DFT results

Ca₄AuIn in P2₁/m by r2SCAN meta-GGA -> reflectance (450 nm) 58 %, reflectance (550 nm) 60 %, reflectance (633 nm) 62 %, reflectance (650 nm) 63 %
Zr2Ni4GaSb in P-3m1 by r2SCAN meta-GGA -> reflectance (450 nm) 51 %, reflectance (550 nm) 48 %, reflectance (633 nm) 45 %, reflectance (650 nm) 45 %